SnMnF<sub>6</sub> (space group R-3) was studied in r2SCAN+U, where its bulk-to-shear modulus ratio equals 0.81, its longitudinal acoustic velocity equals 3.25 km/s, its shear-wave speed c<sub>s</sub> equals 2.22 km/s, its mean sound velocity v<sub>m</sub> equals 2.42 km/s, its Debye temperature T<sub>D</sub> equals 296 K and its minimum lattice thermal conductivity equals 0.72 W m-1 K-1.